ZrTi2TaVN5 (#44) / SevenNet-0 (machine-learned potential) / mean atomic volume 10.3 Å3/atom
WMoO6 (#25), biaxial ε∥ = -1.5%, (001) plane / GGA-PBEsol / mean atomic volume 13.7 Å3/atom